First-principles data

Q: What does LAK on r2SCAN geometries give for an In atom (bonded to 6 O; 3.82 Å from the defect) at an O vacancy (charge 0; the missing O was bonded to 2 In and 1 Zn; nearest metals In at 1.5 Å, In at 1.9 Å, Zn at 2.1 Å, Zn at 3.6 Å and In at 3.6 Å) in non-crystalline In-Zn oxide of metal composition In:Zn = 2:1 (remark: such values missed their lab check, which had only other elements; a learned potential made the glass; includes a lasting rearrangement of the glass)?
A: The C_Q(¹¹⁵In) is -264 MHz.

Q: What does HSE06 give for C replacing O complexed with C replacing O in ferroelectric orthorhombic hafnium oxide (charge +1, spin 1/2, on the O site with 4 Hf at a mean 2.18 Å and the O site with 4 Hf at a mean 2.18 Å, about C1 symmetry, nucleus: C with 1 C at 1.31 Å and 4 Hf at 2.26 to 2.86 Å, part of the defect, 1.31 Å from the atom with the most spin) (remark: the electron may be partly the host's own)?
A: The isotropic ¹³C hyperfine coupling constant is -8.12 MHz, the anisotropic ¹³C HFC A_aniso (A∥ = A_iso + 2A_aniso) is 22.6 MHz, the spin density integrated over the atom's Voronoi cell is 0.245 electrons, the s-orbital spin population in the atom's PAW sphere is 0.002 electrons and the PAW-sphere p spin population of the atom is 0.102 electrons.

Q: What does harmonic transition-state theory on RPBE//rev-vdW-DF2 give for the reaction CH3CH2I* → CH2CH2I* + H* on Ru(0001) precovered with 4.9 C2H5 per nm² (1.02 nm² cell) (remark: an adsorbed state may be short-lived; the layer has a lower arrangement that the search missed; the barrier may be too high, as the path starts above the reactants' lowest state; the search may have missed a lower arrangement of the layer)?
A: The log₁₀(k_−1/s⁻¹), reverse step, per site with θ = 1 for each reacting adsorbate, T = 300 °C is 9.1.

Q: What does r2SCAN+rVV10 give for the reaction Zr-O + HBr → Zr-Br + H-O of one molecule with one Zr-O bond in amorphous phase of ZrO2 (at one 2.05 Å bond picked as typical, with the attacked Zr bonded to 7 O, and the leaving O to 3 Zr at angles of 98° and 140° to the bond, in the product) (remark: a learned potential made the glass; other bonds change too; the molecule falls apart with no barrier; the attacked bond doesn't fully break)?
A: The Zr···O separation of the attacked centre and the leaving atom is 2.23 Å, the Zr–Br distance (attacked atom to the molecule's Br) is 2.68 Å, the Br(molecule)–H(transferred) distance is 2.61 Å and the internuclear distance r from the migrating H to the leaving-group O is 0.99 Å.

Task: estimate the harmonic transition-state theory on optB88-vdW//rev-vdW-DF2 result for the surface reaction SiH2Cl2* → SiH2Cl* + Cl* on CsCl-type RuSi (110), Ru/Si-terminated, carrying 14.4 Si per nm² beforehand (0.97 nm² cell) (remark: the same calculation in rev-vdW-DF2 missed its lab check on clean surfaces' barriers; the surface itself rearranges).
Answer: log₁₀(k_−1/s⁻¹), reverse step, per site with θ = 1 for each reacting adsorbate, T = 300 °C -1.6

Task: estimate the HSE06 result for F replacing O complexed with Zr replacing Al in alpha-alumina [#167] (charge +1, spin 1/2, about C1 symmetry, nucleus: Al with 5 O at 1.76 to 2.00 Å, 2.9 Å from the atom with the most spin).
Answer: quadrupole coupling constant CQ(²⁷Al) 5.38 MHz, EFG asymmetry parameter η 0.73, spin density integrated over the atom's Voronoi cell 0.035 electrons, s-orbital spin population in the atom's PAW sphere 0.001 electrons, PAW-sphere p spin population of the atom 0.007 electrons and d contribution to the site's PAW-sphere spin magnetisation 0.006 electrons

Q: What does LC-ωPBE-D3(BJ)/SMD//B3LYP-D4 give for the aqueous cleavage of the Si-H bond of Si-H at a corner of a ten-atom cage cut from silicon and capped with H, as on a (111) face (a cluster model of silicon) by water (helped by NH3) (3 further explicit waters, etchant at 1 mol/L, associative path) (remark: this method missed its lab check; in ωB97M-V/SMD it lies below a neighboring minimum, so is no barrier from that side)?
A: The ΔG(TS3, H transfer) vs. separated reactants at 25 °C is 97.8 kJ/mol.

Task: estimate the ωB97X-D3(BJ) result for the reactant complex of the gas-phase oxidative addition Rh(Me-amd)(CO) + CH4 → RhH(Me-amd)(CH3)(CO) (singlet; Me-amd: N,N'-dimethylacetamidinate).
Answer: entropy relative to the separated reactants at 298 K and 1 bar -131.0 J/(mol K) and total Hirshfeld charge of the reactant 1 fragment -0.05 e